First-principles data

[PW6B95-D3(BJ)//ωB97X-D3(BJ)] gas-phase abstraction Ti(N(CH3)2)2Cl2 + OH → Ti(CH3NCH2)(N(CH3)2)Cl2 + H2O (remark: the same calculation in ωB97M-V missed its lab check on activation energies): activation enthalpy at 298 K relative to the separated reactants on the doublet surface = -107.7 kJ/mol
[optB88-vdW//rev-vdW-DF2] decomposition of adsorbed Rh(CH2CHCH2)(CH2CHCH) to adsorbed Rh(CH2CHCH2) and adsorbed CH2CHCH on the Rh(100) surface (remark: this method puts whole depositions too far uphill): energy change of the surface reaction, each species adsorbed on its own = 0.03 eV
[DD-PBE0 on HSE06 geometries] diamond cubic Si (space group Fd-3m), Se on Si's site next to Se on Si's site, charge +1, spin 1/2, about D3d symmetry (remark: probably depends on the cell's size; sensitive to the k-mesh): N↑ − N↓ summed over all Se atoms = 0.04 electrons, N↑ − N↓ summed over all Si atoms = 0.96 electrons
[rev-vdW-DF2] reaction Al(CH3CH(CH2)CH3)3Cl* + Cu* → Al(CH3CH(CH2)CH3)2Cl* + Cu(CH3CH(CH2)CH3)* on Al/Cu-terminated η2-CuAl(001) (axes b < c < a) (remark: this method puts whole depositions too far uphill): energy change of the surface reaction, each species adsorbed on its own = -0.87 eV
[r2SCAN on HSE06 geometries] monoclinic HfO2 (space group No. 14), pair made of Hf-site Y and O-site C (YHf–CO), charge 0, spin 1/2, on the O site with 3 Hf at a mean 2.08 Å, about C1 symmetry, nucleus: O with 3 Hf at 2.04 to 2.13 Å, 2.71 Å from the atom with the most spin (remark: the sign means little, as η is near 1): nuclear quadrupole coupling constant of ¹⁷O = -0.61 MHz
[r²SCAN] Al1 Sb1 (space group No. 216), (111) surface plane, top Sb atom on the Sb termination, 21.4 Å thick (1×1) slab with opposite Al and Sb terminations, cut between layers 2.67 Å apart and relaxed (remark: the clean faces are a reconstruction, which may need heat to form; may depend on the slab's thickness): atomic displacement along the outward surface normal from the bulk-truncated position = -0.07 Å, magnitude of the lateral shift from the unrelaxed bulk position = 0.00 Å, q_Bader = -1.38 e, shortest antimony-aluminum distance = 2.642 Å, atomic magnetic moment = 0.24 μB
[LDA] wurtzite AlN with Dy on 25% of the cation sites, stress-free, one quasi-random Al36Dy12N48 cell, lowest unconstrained path found for polarization reversal in 48 formula units (remark: not checked against measurements): ΔEsw (switching barrier) = 64.4 meV per formula unit
[HSE06+D3(BJ)//r2SCAN+rVV10] 4-atom zinc cluster on the bare (0001) face of β-Si3N4, best structure from the search, no reaction with the substrate (remark: the same calculation in r2SCAN+rVV10 missed its lab check; the intact adatom is only metastable; the surface is metastable, as it has a lower form): cluster binding energy per atom vs. separated adatoms on the surface (positive = bound) = 0.19 eV
[r²SCAN] Ga on Si's site near the interface of SiO2 on the polar faces of GaN, 5.9 Å into the amorphous SiO2 from interface 1, the Ga face, (0001), of GaN against SiO2, at a site bonded to 4 O, Fermi level at the VBM of GaN, against α-Ga and Si (remark: one site in one model; not checked against measurements): defect formation energy in charge state 0 = 5.62 eV, defect formation energy in charge state -1 = 5.66 eV
[r2SCAN+rVV10//rev-vdW-DF2] the reaction Ru(MeCp)2* → Ru(cyclo[C(CH2)CHCHCHCH])(MeCp)* + H* on Ru(0001) precovered with 7.5 CO per nm², 1.59 nm² cell (remark: the same calculation in rev-vdW-DF2 missed its lab check on clean surfaces' barriers): activation energy from the adsorbed reactant = 0.36 eV, coverage-induced shift of the transition-state energy from its clean-surface value, both relative to the gas phase = -0.42 eV
[LAK on r2SCAN geometries] non-crystalline In–Ga–Zn oxide with [In]:[Ga]:[Zn] = 1:4:1, O atom (bonded to 3 Ga; 3.64 Å from the defect) at an O vacancy (charge +2; the missing O was bonded to 1 In, 2 Ga and 1 Zn; nearest metals Ga at 1.9 Å, Zn at 2.2 Å, In at 2.3 Å, Ga at 2.4 Å and Ga at 3.5 Å) (remark: such values missed their lab check; a learned potential made the glass; includes a lasting rearrangement of the glass): C_Q (e²qQ/h) of ¹⁷O = 4.66 MHz
[r2SCAN+rVV10] SiO2(101) (α-cristobalite, 4.9 single silanols/nm²), reaction O-H* + SiI4 → O-SiI3* + HI (first ligand exchange), cell area 1.63 nm²: TS bond length of the new H-I bond = 2.65 Å, TS bond length of the new Si-O bond = 1.96 Å, saddle-point distance R(O···H) of the bond broken in the reaction = 0.98 Å, saddle-point distance R(Si···I) of the bond broken in the reaction = 2.70 Å
[ωB97M-V//ωB97X-D3(BJ)] reactant complex of the gas-phase protolysis MoHCp2F + HF → MoCp2F2 + H2, singlet state (remark: not checked against measurements): enthalpy relative to the separated reactants at 298 K = -68.0 kJ/mol
[r2SCAN-D4/SMD//B3LYP-D4 with no outer waters] the aqueous conversion of [VO(C2H5O7P2)(OH)(H2O)2]²⁻ (distorted octahedral, doublet, ligand bound by 2 phosphoryl O, protonated at alcohol O and phosphoryl O) to [VO(C2H4O7P2)(H2O)2]²⁻ (trigonal bipyramidal, doublet, ligand bound by 2 phosphoryl O, protonated at alcohol O), balanced by liquid water; ligand, in any protonation state: 1-hydroxyethane-1,1-diphosphonate (remark: not checked against measurements): ΔG° at 25 °C = 11.4 kJ/mol
[PBEsol ΔSCF on r2SCAN+rVV10 geometries] hydroxylated α-Al2O3(1-102) (4.1 terminal OH/nm², 4.1 bridging OH/nm²), Al atom (in C2H6Al; bonded to 2 C, and to 2 O of the surface) of reacted AlMe3 (split into C2H6Al (on Al and O) and CH3 (on Al)), surface coverage 0.82 nm⁻² (remark: its lab check passed, but had no case like this; other products may be lower): ΔBE(Al 2p3/2) vs. the substrate peak = 0.21 eV
[r²SCAN] Ga1 P1, pair made of Ga-site Zn and P-site O (ZnGa–OP), minimum-energy configuration at every charge state (remark: the pair may not be bound; not checked against measurements): transition level ε(0/2−) measured from the VBM = 1.64 eV, ∂(ε(0/-2) − E_VBM)/∂P = -7 meV/GPa, pressure coefficient of the depth of the (0/-2) charge transition level below the conduction band edge = -12 meV/GPa
[r²SCAN] amorphous Ga-Zn oxide (Ga:Zn = 1:5), O atom (bonded to 4 Zn; 3.08 Å from the defect) at interstitial H (charge -1; as H on metal; nearest metals Zn at 1.6 Å, Zn at 1.7 Å, Zn at 2.4 Å, Zn at 2.4 Å and Zn at 3.0 Å) (remark: such values missed their lab check; a learned potential made the glass; usually not the lowest form at this charge; the sign means little, as η is near 1): C_Q (e²qQ/h) of ¹⁷O = 2.33 MHz, electric field gradient asymmetry parameter = 0.97
[r2SCAN on HSE06 geometries] wurtzite AlN (space group P63mc), O on N's site next to O on N's site, charge +1, spin 1/2, about Cs symmetry, nucleus: Al with 4 N at 1.88 to 1.90 Å, 5.3 Å from the atom with the most spin (remark: this charge is never the stable one; the isotropic part lacks core polarization): ²⁷Al isotropic hyperfine coupling constant = 43.4 MHz, axial part b of the aluminum-27 hyperfine interaction (A∥ = A_iso + 2b) = 2.13 MHz
[r2SCAN+rVV10] Y adatom on free-standing O-doped 1H-WS2 monolayer (one upper-face S replaced by O), landing site when arriving from above: Bader charge on the Y atom = 1.68 e, Hirshfeld moment on Y = 0.39 μB, spin moment of the whole cell (N↑ − N↓) = 1 μB, r_min(Y–O) = 2.00 Å, r_min(Y–S) = 2.68 Å, r_min(Y–W) = 2.98 Å
[r²SCAN] O3 Y2 (space group No. 206), bixbyite, sheared along [100] on (011) planes, other stresses held at zero: separation of the yttrium–oxygen neighbours most extended by the load when sheared to 17.5% strain = 2.550 Å, separation of the yttrium–oxygen neighbours most extended by the load when sheared to 21% strain = 2.640 Å, separation of the yttrium–oxygen neighbours most extended by the load when sheared to 22.8% strain = 2.747 Å, separation of the yttrium–oxygen neighbours most extended by the load when sheared to 24.5% strain = 2.866 Å
[optB88-vdW//rev-vdW-DF2] reaction TaCp2* + H* → Ta(Cp)* + CpH* on Si-terminated TaSi2(10-12) (remark: the same calculation in rev-vdW-DF2 missed its lab check; the saddle is only one stage's, and another may be higher; the barrier may be far too high, as the path may not begin at the reactant's lowest pose; DFT didn't follow the whole path): ΔE‡ from the separately adsorbed reactants = 1.03 eV
[RPBE//rev-vdW-DF2] CCHCHCHCC(ads) → CHCHCHC(ads) + C2(ads) on TiSi(210) (Si termination, cell axes b < c < a) (remark: a much lower path may exist): activation energy from the adsorbed reactant = 1.72 eV
[r2SCAN molecular dynamics] initially clean W(110) surface with Cl at a coverage of 1.2 × 10¹⁴ cm⁻², recoil ejection of WCl from the surface, outward-normal kick to the whole WCl group incl. shared ligands, 10 W-W and 2 Cl-W bonds to the surface, W 1.91 Å below the highest atom, 0.85 nm² cell, 0 K, single trajectory at 11.95 eV recoil: normal component of the WCl kinetic energy after 175.95 fs = 1.01 eV, normal component of the WCl kinetic energy after 242.75 fs = 0.39 eV, normal component of the WCl kinetic energy after 349.92 fs = 0.17 eV
[r²SCAN] Cu (space group No. 225), Ni_Cu + B_i defect complex, 108-site supercell, pair separation 3.13 Å, 3 common host neighbors, B coordinated by 6 Cu: shortest boron-copper distance = 1.94 Å
[rev-vdW-DF2] fluorinated hexagonal La2O3(0001), with 15.0 F per nm², band of the symmetric La-F stretch of F bonded to two La (mixed with the antisymmetric La-F stretch of F bonded to four La; antisymmetric La-F stretch of F bonded to three La; one mode per cell), 1.2 nm² surface cell (remark: one of several forms of this termination): average length of the bonds undergoing the stretching vibration = 2.327 Å
[r²SCAN] amorphous InGaO_x (In/Ga = 1/5), Ga atom (bonded to 5 O; to 6 O without the defect; 2.20 Å from the defect) at an O vacancy holding two H (charge +2; as one H on metal and a hydroxyl; the missing O was bonded to 3 Ga; nearest metals Ga at 1.9 Å, Ga at 2.2 Å, Ga at 2.3 Å, In at 3.5 Å and Ga at 3.7 Å) (remark: such values missed their lab check; a learned potential made the glass): ⁷¹Ga C_Q = 7.6 MHz, electric field gradient asymmetry parameter = 0.79
[PBEsol on rescaled r2SCAN geometries] N1 Ta1 (space group No. 225), free-standing wire, 0.78 nm across and running along [110],, Ta7N7 per period, 14 atoms in total (remark: not checked against measurements): excess energy with respect to bulk at 0 K = 0.779 eV per atom, (E − E_bulk)/A at 0 K (A the nominal surface area) = 2.31 J/m^2
[r2SCAN + T-matrix and Boltzmann transport] 4H-SiC, Si-site Ag (AgSi), 4H, Si(h) site, charge state -1, 2 unpaired electrons, free-carrier scattering neglected, defect concentration 1×10²⁰ cm⁻³, directionally averaged (remark: this method missed its lab check on dopants that give free carriers; leaves out scattering by the defect's spin or reorientation; may not be converged in the phonon mesh; rough, as its electronic state depends on the k-points; the force constants are rough; sensitive to a small gap between the defect's levels): lattice thermal conductivity κL at 300 K in the mass-only approximation for defect scattering = 178 W m-1 K-1
[r2SCAN on r2SCAN+rVV10 geometries] glassy WO3, reaction W-O + H2 → W-H + H-O of one molecule with one W-O bond, attack on W bonded to 6 O, cleaving one typical 1.83 Å bond to O that bridges 2 W at 112° (remark: not checked against measurements; a learned potential made the glass; its cells are open ones, with large voids; the search is unsure in glasses with a metal): energy of the pre-reaction complex relative to the gas-phase molecule and the bare glass = -0.02 eV
[r²SCAN] single Ni impurity atom in densified SiO2 glass, charge state +1, averaged over the lowest-energy site in each cell (remark: the glass is a bond-switching model): Bader charge on the Ni atom = 0.76 e, spin moment of the whole cell (N↑ − N↓) = 1 μB
[transition-state theory on r2SCAN+rVV10] a single Fe adatom on bare GaN(10-10) (remark: this method missed its lab check on barriers; a lower site may have been missed; the adatom is metastable, as it's lower once it enters or rearranges the surface): adatom hop rate per path along the easy diffusion direction at 25 °C = 260000 s⁻¹, adatom hop rate per path along the easy diffusion direction at 100 °C = 6.6e+06 s⁻¹, adatom hop rate per path along the easy diffusion direction at 250 °C = 2.7e+08 s⁻¹, adatom hop rate per path along the easy diffusion direction at 400 °C = 2.1e+09 s⁻¹
[r2SCAN ΔSCF on r2SCAN+rVV10 geometries] diamond(111), with one H on each top C atom, Si atom (in C3H9Si; bonded to 3 C, and to C of the surface) of the adsorbed product of the step C-H* + SiMe3(NMe2) → C-SiMe3* + HNMe2, surface coverage 1.14 nm⁻² (remark: its lab check passed, but had no case like this; the product may have lower forms): Si 2p3/2 BE (vs. E_vac of the adsorbate-free surface, one-point calibration to experiment) = 104.48 eV